We ran r2SCAN+rVV10 on tetragonal BaSe4SnTl2 (I-42m) and found that its principal component of the electric field gradient at the thallium site is -12.5 ×10²¹ V/m², its asymmetry parameter of the electric field gradient at Tl is 0.02, its principal component of the electric field gradient at the barium site is -10.4 ×10²¹ V/m², its asymmetry parameter of the electric field gradient at Ba is 0.00, its size of the Ba NMR quadrupolar coupling C_Q is 59.1 MHz and its highest NQR transition frequency for Ba is 29.5 MHz.